{"formula": "gas-phase reaction MoOF4 + Si(O)(OSiH3)2 → MoO(OSiF(OSiH3)2)F3", "case": "second reactant: a molecular model of a silanone, which is an Si=O; surface modeled: silica", "xc": "ωB97M-V//ωB97X-D3(BJ)", "remark": "not checked against measurements; the new group bends back onto the metal, which a surface may not allow", "reaction enthalpy ΔHr (298 K) [kJ/mol]": -342.1, "reaction free energy ΔG at 100 °C and 1 bar [kJ/mol]": -270.7, "reaction free energy ΔG at 200 °C and 1 bar [kJ/mol]": -251.7, "reaction free energy ΔG at 300 °C and 1 bar [kJ/mol]": -233.0, "reaction free energy ΔG at 400 °C and 1 bar [kJ/mol]": -214.4}
{"formula": "cyclo[C(CHCH)CH(O)CHCHCHCH](ads) + O(ads) → cyclo[C(CHC)CH(O)CHCHCHCH](ads) + OH(ads) on Ru(10-11)", "xc": "optB88-vdW//rev-vdW-DF2", "remark": "the same calculation in rev-vdW-DF2 missed its lab check", "ETS − EIS, with the reactants adsorbed separately as the initial state [eV]": 1.28}
{"formula": "CoCp(CO) adsorbed on Al/Co-terminated CoAl(110)", "xc": "rev-vdW-DF2", "maximum C-C bond length within the adsorbate [Å]": 1.44, "d(C–O) in the adsorbate [Å]": 1.26}
{"formula": "Ti-alloyed polar Pca2₁ ZrO2 with Ti on 6.25% of cation sites", "case": "(111) film at +1% biaxial strain, one quasi-random Zr30Ti2O64 cell, single domain, axis 1 the long one and 3 along the polarization as counted from fluorite", "xc": "LDA", "remark": "not checked against measurements", "piezoelectric stress coefficient e33 [C m⁻²]": -2.20, "piezoelectric stress coefficient e31 [C m⁻²]": -2.54, "piezoelectric stress coefficient e32 [C m⁻²]": -2.39, "piezoelectric stress coefficient e15 [C m⁻²]": -0.44, "piezoelectric stress coefficient e24 [C m⁻²]": 0.71}